Crystal  Space group  Method  Result
AgGeSbO5  C2/c  r2SCAN meta-GGA  closest Ge–O contact distance 1.76 Å; closest Sb–O contact distance 1.95 Å; closest Ag–O contact distance 2.35 Å
LaNi3Rh2  Cmmm  r2SCAN meta-GGA  nearest-neighbour spacing d(Ni–Ni) 2.40 Å; closest Ni–Rh contact distance 2.53 Å; closest La–Ni contact distance 2.97 Å
CaPbMnCl6  P-31c  r2SCAN+U+rVV10  closest Mn–Cl contact distance 2.54 Å; closest Ca–Cl contact distance 2.72 Å; closest Pb–Cl contact distance 2.89 Å
NaCaAlF6·H2O  C2/c  r2SCAN meta-GGA  closest O–H contact distance 0.97 Å; closest H–F contact distance 1.73 Å; closest Al–F contact distance 1.79 Å; closest Ca–F contact distance 2.30 Å; closest Na–F contact distance 2.32 Å